Calculated properties

compound	space group	system	theory	N(E) within ~0.4 eV of E_F [states/eV per atom]
Cu3 Ge4 In1 Sr2	P4̄m2	point defect Ga_In, 1 out of 4	HSE06	0.269
VPd2Zn	P4/mmm	neutral V vacancy, 32-atom cell	HSE12	0.371
Ni1 Ta1 Ti2	P4/mmm	-	mBEEF	0.942
Ag1 Ga1 Sc1	P6₃/mmc	point defect Ta_Sc, 1 out of 12	r²SCAN	0.501